Crystal & Space group & Case & Method & Result \\
\hline
marcasite FeS$_{2}$ & Pnnm & - & r2SCAN meta-GGA & theoretical least direct gap 1.59 eV \\
tetragonal BaIr$_{2}$Si$_{2}$ (barium iridium silicide) & I4/mmm & (001) slab & DFT (PBE) & surface energy 0.77 J/m2 \\
AlSb grown in a hydrogen ambient (10^−2.5 bar, 525 °C, anion share 0.7) with Si at a doping level of 10^18.5 cm⁻³ & - & - & r2SCAN & log10 of the holes per cm³ 18.34; log10 of the compensating charge per cm³ 17.7; log10 of the solubility per cm³ 17.84; supersaturation 0.179 eV \\
ZrTiAs & I4/mmm & (001) surface & RPBE & barrier to splitting gaseous NH3 in RPBE 0.46 eV; barrier to splitting adsorbed NH3 in RPBE 1.03 eV; transition-state energy for splitting NH3 in RPBE 0.46 eV; adsorption energy of whole NH3 in RPBE -0.58 eV; energy of NH3's fragments side by side in RPBE -1.39 eV \\
monoclinic Y$_{2}$CuO$_{2}$I$_{3}$ & P2$_{1}$/m & - & r2SCAN+rVV10 & net moment 0.00 μB/atom \\
WS$_{2}$ with Nb impurities at 10^17 cm⁻³, grown at 900 °C under conditions corresponding to 0.7 on a scale from anion-poor (0) to anion-rich (1) & - & - & r2SCAN & log10 of the holes per cm³ 16.80; log10 of the solubility per cm³ 20.68; supersaturation -1.49 eV \\
hexagonal La$_{2}$Ni$_{2}$I (lanthanum nickel iodide) & P6$_{3}$/mmc & - & r2SCAN+rVV10 & energy of formation -0.77 eV/atom \\
tetragonal CrPt$_{5}$P (chromium platinum phosphide) & P4/mmm & - & r2SCAN meta-GGA & net moment 0.49 μB/atom \\